DFT results

Q: What does r2SCAN meta-GGA give for C diffusion along the Σ13 (510)[001] symmetric tilt grain boundary in fcc Cu (remark: this method missed its lab check)?
A: The segregation energy from the energetically most favorable site in bulk copper (negative if exothermic) is -1.01 eV.

Q: What does r2SCAN meta-GGA give for B diffusion along the coincidence interface of Cu(111) with Ti-terminated TiN(111) (matched at 4:3 surface cells, rotated by 30°, TiN strained by -2.4% and -2.4%) (remark: this method missed its lab check; an idealized interface)?
A: The segregation energy from the energetically most favorable site in bulk copper (negative if exothermic) is -1.38 eV.